Computed values

* Pb3Co11Si2 (space group #123): DFT (LDA) (remark: doubtful: the cell and its end members may not have kept one structure) excess enthalpy over a mechanical mixture of Pm-3m Co11Si5 and Pm-3m Co11Pb5 -33.10 meV atom⁻¹
* AgBO2(001) (space group #15), 9.5 Å thick film: r2SCAN+rVV10 calculated band gap Eg 2.27 eV
* CuAg3Bi2O6 (space group Pc): SevenNet-0 (machine-learned potential) volume per atom 15.5 A^3/atom
* Bi2CaO4(001) (space group #12), 6.1 Å thick film: DFT-PBEsol surface energy σ 0.26 J/m²
* Sn2Mo2Se5S3 (space group #6): r2SCAN-L (remark: doubtful: it includes the strain energy of another functional's geometry) excess enthalpy over a mechanical mixture of Pmmn MoSnS4 and Pmmn MoSnSe4 -2.974 meV atom⁻¹
* GaInNa2Se4(100) (space group #82), 16.8 Å thick film: HSEsol calculated direct band gap 2.266 eV
* Nb2TeSeS2 (space group Pm): DFT (LDA) mean density of states in a window of roughly ±0.4 eV centred on EF 0.755 states/eV per atom
* Sn2La2Sr(100) (space group #127), 13.5 Å thick film: SG4 calculated band gap Eg 0.00 eV
* GaNb2C (space group #166), Ga-site Cd, substituted fraction x = 1/7: DFT-HSE06 substitution energy E_sub 0.62 eV
* Sc4InGeC2 (space group P-6m2), (11-20) surface, 4.9 Å film: HSE12+SOC (remark: doubtful) E_vac − EF 3.09 eV
* Sn5Ge7 (space group #156), neutral Cu at an interstitial site, supercell of 36 atoms, under tin-rich conditions: mBEEF (remark: doubtful: it includes the strain energy of another functional's geometry) formation energy 0.92 eV
* FeHfGe(100) (space group #139), 3.7 Å thick film: DFT-PBEsol surface energy σ 2.31 J/m²
* Ni4Zr3Si3Ge (space group #44): DFT-r2SCAN mean density of states in a window of roughly ±0.4 eV centred on EF 0.376 states/eV per atom, excess enthalpy over a mechanical mixture of Immm Zr3Ni4Ge4 and Immm Zr3Ni4Si4 -13.13 meV atom⁻¹
* TiSrN2(100) (space group #129), 17.3 Å thick film: DFT-PBEsol electron affinity 2.47 eV
* Pt2CaGeSi(100) (space group #129), 12.7 Å thick film: DFT-PBEsol mean density of states in a window of roughly ±0.2 eV centred on EF 0.352 states/eV per atom
* Ba6SnGeO2 (space group Fm-3m): HSEsol calculated band gap Eg 0.00 eV